{"compound": "WRe", "space_group": "P4/nmm, tetragonal", "method": "r2SCAN", "shear modulus μ [GPa]": 161, "elastic modulus [GPa]": 417}
{"compound": "HgWSe₂", "space_group": "P-6m2, hexagonal", "method": "r²SCAN+rVV10", "shear modulus μ [GPa]": 22, "elastic modulus [GPa]": 56}
{"compound": "Na3Se4", "space_group": "C2", "method": "r²SCAN+rVV10", "shear modulus μ [GPa]": 12, "elastic modulus [GPa]": 30}
{"compound": "Ba₄Au₃Sn₂₀", "space_group": "R3m, rhombohedral", "method": "r2SCAN", "shear modulus μ [GPa]": 15, "elastic modulus [GPa]": 40}
{"compound": "LiAuTl", "space_group": "P6₃/mmc, hexagonal", "method": "r2SCAN", "shear modulus μ [GPa]": 9, "elastic modulus [GPa]": 25}
{"compound": "Hf₃WN₆", "space_group": "Ia-3, cubic", "method": "r2SCAN", "shear modulus μ [GPa]": 131, "elastic modulus [GPa]": 334}
{"compound": "Ge3Ir2Te3", "space_group": "R-3", "method": "r2SCAN", "shear modulus μ [GPa]": 70, "elastic modulus [GPa]": 172}
{"compound": "LiMnAlF₆", "space_group": "P321, trigonal", "method": "r²SCAN+U", "shear modulus μ [GPa]": 35, "elastic modulus [GPa]": 92}
{"compound": "MgInAlS₄", "space_group": "Imma, orthorhombic", "method": "r²SCAN+rVV10", "shear modulus μ [GPa]": 40, "elastic modulus [GPa]": 104}
{"compound": "L12 Ni₃Ge", "space_group": "Pm-3m, cubic", "method": "r2SCAN", "shear modulus μ [GPa]": 99, "elastic modulus [GPa]": 257}
{"compound": "PdCrF₆", "space_group": "P-1, triclinic", "method": "r²SCAN+U", "shear modulus μ [GPa]": 33, "elastic modulus [GPa]": 81}
{"compound": "Ba3PbMn3O10", "space_group": "Cmc21", "method": "r2SCAN", "shear modulus μ [GPa]": 45, "elastic modulus [GPa]": 115}
{"compound": "TaCr₂", "space_group": "Fd-3m, cubic", "method": "r²SCAN+rVV10", "shear modulus μ [GPa]": 86, "elastic modulus [GPa]": 234}
{"compound": "ScTi₄C₅", "space_group": "I4/m, tetragonal", "method": "r2SCAN", "shear modulus μ [GPa]": 161, "elastic modulus [GPa]": 393}
{"compound": "La₃Co₈", "space_group": "Im-3m, cubic", "method": "r2SCAN", "shear modulus μ [GPa]": 35, "elastic modulus [GPa]": 93}
{"compound": "Tb₂ScNi₆Al₉", "space_group": "P6/mmm, hexagonal", "method": "r2SCAN", "shear modulus μ [GPa]": 77, "elastic modulus [GPa]": 193}